DFT results

| crystal | symmetry | functional | mean interband ε2 from 800 to 2500 nm |
|---|---|---|---|
| SrY2Ag2Al7 | R-3m | DFT-r2SCAN | 30 |
| Ba2PdAgSb2 | P-6m2 | r²SCAN+rVV10 | 8.8 |
| YScIr | Pnma | DFT-r2SCAN | 30 |
| MgRu$_{2}$Al$_{10}$ | Cmcm | DFT-r2SCAN | 38 |
| GdRu$_{2}$Si$_{2}$ | I4/mmm | DFT-r2SCAN | 19 |
| NbIr | P4/mmm | DFT-r2SCAN | 16 |
| Hf$_{5}$Ga$_{3}$B | P6$_{3}$/mcm | DFT-r2SCAN | 34 |
| Hf$_{6}$MoIn$_{5}$ | Cmmm | DFT-r2SCAN | 35 |
| Ag2Au8Sb | P4/mmm | DFT-r2SCAN | 45 |
| Y$_{2}$Sb | I4/mmm | r²SCAN+rVV10 | 19 |
| PaRuB$_{4}$ | Cmmm | DFT-r2SCAN | 29 |
| ScMoGe | Pnma | DFT-r2SCAN | 25 |